DFT results

formula; case; theory; remark; lowest resonant phonon-scattering frequency, sharp or broad, from the scattering phase shifts [THz]
beta-silicon carbide; point defect Pt_C, uncharged; PBEsol (partly with r²SCAN force constants) + T-matrix; "not checked against measurements; from a small supercell, whose images affect the defect strongly"; 2.7